DFT results

formula, space group, method, spin moment of Zr [μB]
ZrCl3, P63/mcm, DFT-PBEsol, 0.00